Calculated properties

Task: estimate the Boltzmann transport at a constant relaxation time (r2SCAN's bands fitted to HSE06's, with spin-orbit coupling) result for SrLa2O4 in Fd-3m (temperature: 900, bands: hse06, doping: 21).
Answer: Seebeck coefficient at 900 K and a hole concentration of 10²¹ cm⁻³ in the constant relaxation time approximation 293 μV K⁻¹, m*_cond (p = 10²¹ cm⁻³, T = 900 K) 12.72 m₀, complexity factor Nv*K* for p-type doping of 10²¹ carriers/cm³ at 900 K 0.4, peak thermoelectric power factor (PF) for holes at 900 K with a constant relaxation time of 10 fs 19.0 μW/(cm K²), (S²σ)_max for hole doping along the highest-PF axis (CRTA, τ = 10 fs, T = 900 K) 19.0 μW/(cm K²) and ratio of the maximum p-type power factor along the best axis to the worst-axis power factor at the same carrier concentration and 900 K 1.0

Q: What does DFT-r2SCAN give for MnFeCo2 in #225?
A: The ωp,mid/ωp,max (principal values) is 1, the solar absorptance of a flat surface is 42 %, the luminous transmittance in daylight (10 nm film) is 16 %, the LSPR quality factor −ε′/ε″ (λ = 633 nm) is 0.00, the reflectance R at λ = 633 nm is 59 % and the polarization contrast in reflectance at 633 nm is 0 points.

Q: What does Boltzmann equation in r2SCAN give for TiGeO4 in #109 (temperature: 300)?
A: The mean κ_lat at T = 300 K obtained by solving the phonon Boltzmann equation with r2SCAN force constants is 7.84 W m-1 K-1, the smallest principal value of the lattice thermal conductivity tensor at 300 K calculated with the r²SCAN functional is 7.16 W m-1 K-1, the ratio of maximum to minimum directional lattice thermal conductivity at 300 K from the Boltzmann transport equation with the r2SCAN functional is 1.14, the ⟨Γ/ω⟩ (phonon BTE, r2SCAN, 300 K) is 3.75 % and the relative coherence contribution to the lattice thermal conductivity at 300 K (BTE, r2SCAN) is 12.71 %.

Q: What does DFT-HSE06 give for perovskite NaSbO3?
A: The formation energy from the elements is -1.57 eV per atom.

Task: estimate the DFT-r2SCAN result for the (110) face of pyrochlore Ce2Zr2O7 (remark: may be polar).
Answer: specific surface energy 1.34 J/m^2

Q: What does perturbation theory (r2SCAN) give for TlLaSe2 in R-3m?
A: The ion-clamped dielectric constant passed to AMSET is 7.0.

Task: estimate the Boltzmann equation in r2SCAN+rVV10 result for HgCd4Te5 in #82 (temperature: 300).
Answer: mean κ_lat at T = 300 K obtained by solving the phonon Boltzmann equation with r2SCAN force constants 1.41 W m-1 K-1, lattice thermal conductivity along the least conductive direction at 300 K (BTE, r2SCAN) 1.31 W m-1 K-1, ratio of maximum to minimum directional lattice thermal conductivity at 300 K from the Boltzmann transport equation with the r2SCAN functional 1.10, mean relative phonon linewidth at 300 K (dispersion-corrected r2SCAN) 3.9 % and off-diagonal share of the phonon thermal conductivity at 300 K (r2SCAN including dispersion interactions) 8.08 %

Task: estimate the DFT-r2SCAN result for NdCoGa5 in #123 (remark: 4f moments left out).
Answer: magnetic moment 0.00 μB per atom